{"compound": "rhombohedral Cs2AgFeF6", "space_group": "R-3m", "method": "r2SCAN+U", "magnetization M [μB per atom]": 0.0}
{"compound": "orthorhombic chromium antimonate", "space_group": "Cmmm", "method": "DFT-PBE", "magnetization M [μB per atom]": 0.0}
{"compound": "pyrophanite (manganese metatitanate)", "space_group": "R-3", "method": "DFT-HSE06", "magnetization M [μB per atom]": 0.0}
{"compound": "Mn3FeGaSe6", "space_group": "P63", "method": "DFT-r2SCAN", "magnetization M [μB per atom]": 0.0}
{"compound": "orthorhombic HfPdSb", "space_group": "Pnma", "method": "DFT-r2SCAN", "magnetization M [μB per atom]": 0.0}
{"compound": "SrZnAl", "space_group": "P63/mmc", "method": "DFT-r2SCAN", "magnetization M [μB per atom]": 0.0}
{"compound": "cubic AuSiP", "space_group": "P213", "method": "DFT-r2SCAN", "magnetization M [μB per atom]": 0.0}
{"compound": "YFeS2", "space_group": "I4122", "method": "DFT-r2SCAN", "magnetization M [μB per atom]": 0.0}
{"compound": "bismuthinite (bismuth sulphide)", "space_group": "Pnma", "method": "r2SCAN+D4", "magnetization M [μB per atom]": 0.0}
{"compound": "orthorhombic CoCrCl4", "space_group": "P21212", "method": "r2SCAN+U+rVV10", "magnetization M [μB per atom]": 0.0}
{"compound": "tetragonal rubidium calcium trichloride", "space_group": "P4/mmm", "method": "r2SCAN+rVV10", "magnetization M [μB per atom]": 0.0}
{"compound": "tetragonal SrAu2Ga2", "space_group": "I4/mmm", "method": "DFT-r2SCAN", "magnetization M [μB per atom]": 0.0}
{"compound": "triclinic KGeTaS5", "space_group": "P-1", "method": "r2SCAN+rVV10", "magnetization M [μB per atom]": 0.0}
{"compound": "Cs3Si2Cl11", "space_group": "P-42m", "method": "r2SCAN+rVV10", "magnetization M [μB per atom]": 0.0}
{"compound": "NaLi(BH4)2", "space_group": "P3m1", "method": "DFT-HSE06", "magnetization M [μB per atom]": 0.0}
{"compound": "KAlPCl7", "space_group": "R3", "method": "DFT-PBE", "magnetization M [μB per atom]": 0.0}